Calculated properties

We ran PET-OMat-S (machine-learned potential) on HfAsP in P4/nmm (remark: without LO-TO splitting) and found that its top optical phonon is 311 cm-1.